Calculations on CsTaOBrCl3 in No. 1 with PET-OMAD-S (machine-learned potential) yield an incompressibility of 12 GPa.